| crystal | space group | case | functional | remark | result | experiment |
|---|---|---|---|---|---|---|
| rhombohedral Ba2PdS | R-3m, no. 166 | - | MACE-MPA-0 (machine-learned potential) | - | GH 14.24 GPa; modulus of elasticity (Hill average) 36.70 GPa; elastic constant C11 47.18 GPa; elastic constant C12 16.84 GPa; elastic constant C13 21.05 GPa; elastic constant C33 48.33 GPa | - |
| Ca2MnN3 | P-1 | - | PET-OMat-S (machine-learned potential) | - | GH 49.34 GPa; modulus of elasticity (Hill average) 126.8 GPa; Poisson's ratio (Hill) 0.285; longitudinal acoustic velocity (polycrystalline average) 6.731 km s⁻¹; S-wave velocity of the polycrystalline material 3.691 km s⁻¹; Debye temperature derived from elastic moduli 514.1 K | - |
| PbLiSeF | P4/nmm | - | WC | - | GH 24.34 GPa; modulus of elasticity (Hill average) 63.41 GPa; elastic constant C11 96.12 GPa; elastic constant C12 37.40 GPa; elastic constant C13 39.21 GPa | - |
| cubic Al3S4 | Fd-3m, no. 227 | - | MACE-MPA-0 (machine-learned potential) | - | GH 34.26 GPa; modulus of elasticity (Hill average) 89.76 GPa; relative total energy (C2/m phase taken as zero) -31.13 meV atom⁻¹; Poisson's ratio (Hill) 0.310; longitudinal acoustic velocity (polycrystalline average) 6.777 km s⁻¹; S-wave velocity of the polycrystalline material 3.556 km s⁻¹ | - |
| tetragonal Ni9ZnSb2 | P4/mmm, no. 123 | - | SevenNet-0 (machine-learned potential) | - | GH 52.71 GPa; modulus of elasticity (Hill average) 144.4 GPa; elastic constant C11 238.6 GPa; elastic constant C12 154.1 GPa; elastic constant C13 160.4 GPa; elastic constant C33 240.1 GPa | - |
| tetragonal Hg2Zn2SeTe3 | P-4m2, no. 115 | - | Stillinger-Weber (force field) | - | GH 17.94 GPa; modulus of elasticity (Hill average) 48.10 GPa; elastic constant C11 67.53 GPa; elastic constant C12 35.30 GPa; elastic constant C13 43.97 GPa; elastic constant C33 74.54 GPa | - |
| Y2Zr2S7 | Fd-3m | - | PBEsol | - | GH 27.03 GPa; modulus of elasticity (Hill average) 73.17 GPa; elastic constant C11 136.2 GPa; elastic constant C12 56.59 GPa; elastic constant C44 20.77 GPa | - |
| trigonal RuCoAg2Al6 | P3m1, no. 156 | - | SevenNet-0 (machine-learned potential) | - | GH 34.35 GPa; modulus of elasticity (Hill average) 94.28 GPa; elastic constant C11 174.0 GPa; elastic constant C12 111.5 GPa; elastic constant C13 87.67 GPa; elastic constant C33 186.3 GPa | - |
| cubic Zn2SiSe4 | Fd-3m, no. 227 | - | PET-OMat-S (machine-learned potential) | - | GH 22.28 GPa; modulus of elasticity (Hill average) 59.61 GPa; elastic constant C11 74.79 GPa; elastic constant C12 54.46 GPa; elastic constant C44 37.39 GPa; Poisson's ratio (Hill) 0.338 | - |
| cubic Hg4P6N12O | I-43m, no. 217 | - | PET-OMat-S (machine-learned potential) | - | GH 62.22 GPa; modulus of elasticity (Hill average) 163.8 GPa; elastic constant C11 218.4 GPa; elastic constant C12 113.7 GPa; elastic constant C44 69.85 GPa; Poisson's ratio (Hill) 0.316 | - |
| orthorhombic Zr2CrTi2Mn | Cmcm, no. 63 | - | PET-OMat-S (machine-learned potential) | - | GH 16.71 GPa; modulus of elasticity (Hill average) 47.86 GPa; Poisson's ratio (Hill) 0.432; longitudinal acoustic velocity (polycrystalline average) 4.678 km s⁻¹; S-wave velocity of the polycrystalline material 1.618 km s⁻¹; Debye temperature derived from elastic moduli 214.3 K | - |
| tetragonal La2TbAg | I4/mmm, no. 139 | - | MACE-MPA-0 (machine-learned potential) | - | GH 21.18 GPa; modulus of elasticity (Hill average) 53.41 GPa; elastic constant C11 64.77 GPa; elastic constant C12 23.68 GPa; elastic constant C13 27.10 GPa; elastic constant C33 51.29 GPa | - |
| orthorhombic KHg2F5 | Immm, no. 71 | - | r²SCAN | - | GH 18.24 GPa; modulus of elasticity (Hill average) 49.35 GPa; Poisson's ratio (Hill) 0.353; longitudinal acoustic velocity (polycrystalline average) 3.341 km s⁻¹; S-wave velocity of the polycrystalline material 1.593 km s⁻¹ | - |
| monoclinic ZrPt2S2Se4 | Cm, no. 8 | - | PET-OMat-S+D3(BJ) (machine-learned potential) | - | GH 23.30 GPa; modulus of elasticity (Hill average) 59.58 GPa; Poisson's ratio (Hill) 0.278 | - |
| orthorhombic CoPd2 | Immm, no. 71 | - | MEAM (force field) | - | GH 107.5 GPa; modulus of elasticity (Hill average) 284.9 GPa; Poisson's ratio (Hill) 0.325; longitudinal acoustic velocity (polycrystalline average) 6.068 km s⁻¹; S-wave velocity of the polycrystalline material 3.092 km s⁻¹; Debye temperature derived from elastic moduli 434.6 K | - |
| ScMnGe | P4/nmm | - | SevenNet-l3i5 (machine-learned potential) | - | GH 32.22 GPa; modulus of elasticity (Hill average) 86.62 GPa; elastic constant C11 125.2 GPa; elastic constant C12 89.88 GPa; elastic constant C13 70.70 GPa; elastic constant C33 123.9 GPa | - |
| zinc-blende copper monoiodide | - | - | PBEsol | - | GH 15.76 GPa; modulus of elasticity (Hill average) 42.65 GPa; elastic constant C11 60.61 GPa; elastic constant C12 42.36 GPa; elastic constant C44 22.71 GPa | C11 = 45.1 GPa (sphalerite), C12 = 30.7 GPa (sphalerite), C44 = 18.2 GPa (sphalerite) |
| Hf2Mn3Fe | R-3m | - | PET-OMat-S (machine-learned potential) | - | GH 51.08 GPa; modulus of elasticity (Hill average) 137.4 GPa; elastic constant C11 191.0 GPa; elastic constant C12 112.0 GPa; elastic constant C13 120.2 GPa; elastic constant C33 263.9 GPa | - |
| Cs2CaCu2S4 | C2/m | - | PET-OMAD-S (machine-learned potential) | - | GH 16.05 GPa; modulus of elasticity (Hill average) 41.39 GPa; Poisson's ratio (Hill) 0.289; longitudinal acoustic velocity (polycrystalline average) 3.567 km s⁻¹; S-wave velocity of the polycrystalline material 1.943 km s⁻¹; Debye temperature derived from elastic moduli 222.6 K | - |
| Cu9Zn2Ge | P4/mmm | - | MACE-MPA-0 (machine-learned potential) | - | GH 39.11 GPa; modulus of elasticity (Hill average) 105.8 GPa; elastic constant C11 146.4 GPa; elastic constant C12 105.9 GPa; elastic constant C13 109.7 GPa; elastic constant C33 139.0 GPa | - |
| monoclinic WV3O8 | P2/m, no. 10 | - | PET-OMat-S (machine-learned potential) | doubtful: it relaxed to a cell whose proportions differ from the given one's by over 8% | GH 99.72 GPa; modulus of elasticity (Hill average) 255.4 GPa; Poisson's ratio (Hill) 0.281; longitudinal acoustic velocity (polycrystalline average) 7.449 km s⁻¹; S-wave velocity of the polycrystalline material 4.112 km s⁻¹; Debye temperature derived from elastic moduli 615.2 K | - |
| Pb6SnS3Se4 | Cm | - | MACE-MPA-0 (machine-learned potential) | - | GH 20.07 GPa; modulus of elasticity (Hill average) 51.92 GPa; Poisson's ratio (Hill) 0.293; longitudinal acoustic velocity (polycrystalline average) 3.058 km s⁻¹; S-wave velocity of the polycrystalline material 1.654 km s⁻¹; Debye temperature derived from elastic moduli 179.5 K | - |
| Au8Ge | I4/mmm | - | PBEsol | - | GH 14.34 GPa; modulus of elasticity (Hill average) 41.75 GPa; elastic constant C11 167.4 GPa; elastic constant C12 147.0 GPa; elastic constant C13 153.9 GPa; elastic constant C33 169.0 GPa | - |
| trigonal RbInBiH | P3m1, no. 156 | keeping the RbGaBiH lattice | SG4 | - | GH 13.83 GPa; modulus of elasticity (Hill average) 36.18 GPa; elastic constant C11 72.99 GPa; elastic constant C12 32.17 GPa; elastic constant C13 21.40 GPa | - |